a-InGaZnO (In:Ga:Zn = 1:3:6), O atom (bonded to 1 In, 1 Ga and 2 Zn at 1.83 to 2.36 Å), defect-free, quenched sample 7; HSE06 on r2SCAN geometries (remark: such values missed their lab check; a learned potential made the glass); oxygen-17 quadrupolar coupling C_Q -3.64 MHz
amorphous oxide of In and Ga in the atomic ratio 2:1, O atom (of a hydroxyl; neighbours In at 2.16 Å (which has 5 O), In at 2.21 Å (6 O); H at 0.971 Å; 0.97 Å from the defect) at interstitial H (charge -1; as a hydroxyl; nearest metals In at 2.8 Å, In at 2.9 Å, Ga at 2.9 Å, In at 3.0 Å and In at 3.1 Å); HSE06 on r2SCAN geometries (remark: such values missed their lab check; a learned potential made the glass; metals trap two of the electrons, and in HSE06 such forms are almost never as stable as charge +1; includes a lasting rearrangement of the glass; the sign means little, as η is near 1); oxygen-17 quadrupolar coupling C_Q -6.17 MHz; quadrupolar asymmetry 0.92
amorphous In-Zn oxide (In:Zn = 5:1), O atom (neighbours Zn at 1.86 Å (which has 4 O), In at 2.03 Å (5 O), In at 2.12 Å (5 O); 2.11 Å from the defect) at an O vacancy (charge +2; the missing O was bonded to 3 In; nearest metals In at 2.1 Å, In at 2.1 Å, In at 2.7 Å, Zn at 3.0 Å and In at 3.8 Å); LAK on r2SCAN geometries (remark: such values missed their lab check; a learned potential made the glass); oxygen-17 quadrupolar coupling C_Q 2.85 MHz; quadrupolar asymmetry 0.35
amorphous oxide of Ga and Zn in the atomic ratio 1:5, O atom (bonded to 1 Ga and 3 Zn; 3.49 Å from the defect) at an O vacancy holding one H (charge -1; as H on metal; the missing O was bonded to 1 Ga and 3 Zn; nearest metals Zn at 1.6 Å, Zn at 2.2 Å, Zn at 2.2 Å, Ga at 2.3 Å and Zn at 3.3 Å); HSE06 on r2SCAN geometries (remark: such values missed their lab check; a learned potential made the glass; it may ionize in a larger cell; metals trap two of the electrons, and in HSE06 such forms are almost never as stable as charge +1; the sign means little, as η is near 1); oxygen-17 quadrupolar coupling C_Q 2.18 MHz
a-InGaZnO (In:Ga:Zn = 1:2:1), O atom (bonded to 1 In and 2 Ga; 2.91 Å from the defect) at an O vacancy (charge 0; the missing O was bonded to 2 Ga and 1 Zn; nearest metals Ga at 1.6 Å, Ga at 1.9 Å, Zn at 2.6 Å, Ga at 3.0 Å and Ga at 3.1 Å); HSE06 on r2SCAN geometries (remark: such values missed their lab check; a learned potential made the glass); oxygen-17 quadrupolar coupling C_Q 4.21 MHz
amorphous oxide of Ga and Zn in the atomic ratio 5:1, O atom (bonded to 3 Ga; 2.83 Å from the defect) at an O vacancy holding one H (charge +1; as H on metal; the missing O was bonded to 3 Ga; nearest metals Ga at 1.9 Å, Ga at 2.0 Å, Ga at 2.1 Å, Ga at 3.0 Å and Ga at 3.5 Å); LAK on r2SCAN geometries (remark: such values missed their lab check; a learned potential made the glass); oxygen-17 quadrupolar coupling C_Q 4.37 MHz
a-InGaZnO (In:Ga:Zn = 1:3:2), O atom (bonded to 2 Ga and 1 Zn; 1.67 Å from the defect) at interstitial H (charge +1; as a hydroxyl; nearest metals Zn at 2.3 Å, Ga at 2.3 Å, Zn at 2.8 Å, Ga at 2.9 Å and Ga at 3.0 Å); LAK on r2SCAN geometries (remark: such values missed their lab check; a learned potential made the glass; includes a lasting rearrangement of the glass); oxygen-17 quadrupolar coupling C_Q 3.75 MHz
amorphous oxide of Ga and Zn in the atomic ratio 2:1, O atom (neighbours Ga at 1.83 Å (which has 4 O), Ga at 1.84 Å (4 O), Zn at 1.94 Å (4 O); 2.24 Å from the defect) at an O vacancy holding one H (charge +1; as H on metal; the missing O was bonded to 2 Ga and 1 Zn; nearest metals Ga at 1.6 Å, Zn at 2.4 Å, Ga at 2.4 Å, Ga at 3.1 Å and Ga at 3.1 Å); DFT (r2SCAN) (remark: such values missed their lab check; a learned potential made the glass); oxygen-17 quadrupolar coupling C_Q 5.81 MHz; quadrupolar asymmetry 0.46
amorphous In-Ga oxide (In:Ga = 1:1), O atom (bonded to 3 In; 2.83 Å from the defect) at an O vacancy (charge +2; the missing O was bonded to 1 In and 2 Ga; nearest metals In at 2.2 Å, Ga at 2.4 Å, Ga at 2.8 Å, In at 2.9 Å and In at 3.4 Å); DFT (r2SCAN) (remark: such values missed their lab check; a learned potential made the glass; includes a lasting rearrangement of the glass); oxygen-17 quadrupolar coupling C_Q 5.06 MHz; quadrupolar asymmetry 0.44
a-InGaZnO (In:Ga:Zn = 5:1:6), O atom (bonded to 2 In and 2 Zn at 1.96 to 2.30 Å), defect-free, quenched sample 6; DFT (r2SCAN) (remark: such values missed their lab check; a learned potential made the glass); oxygen-17 quadrupolar coupling C_Q -3.39 MHz; quadrupolar asymmetry 0.64
a-InGaZnO (In:Ga:Zn = 1:4:1), O atom (bonded to 3 Ga and 1 Zn; 2.96 Å from the defect) at interstitial H (charge -1; as H on metal; nearest metals Ga at 1.7 Å, Zn at 1.8 Å, Ga at 2.8 Å, Ga at 3.0 Å and Ga at 3.1 Å); LAK on r2SCAN geometries (remark: such values missed their lab check; a learned potential made the glass; usually not the lowest form at this charge); oxygen-17 quadrupolar coupling C_Q 3.56 MHz
amorphous oxide of In and Ga in the atomic ratio 1:5, O atom (bonded to 1 In and 2 Ga; 1.44 Å from the defect) at an O vacancy holding one H (charge -1; as H on metal; the missing O was bonded to 3 Ga; nearest metals Ga at 1.7 Å, Ga at 1.8 Å, Ga at 2.2 Å, In at 3.2 Å and Ga at 3.4 Å); HSE06 on r2SCAN geometries (remark: such values missed their lab check; a learned potential made the glass; metals trap two of the electrons, and in HSE06 such forms are almost never as stable as charge +1); oxygen-17 quadrupolar coupling C_Q -5.68 MHz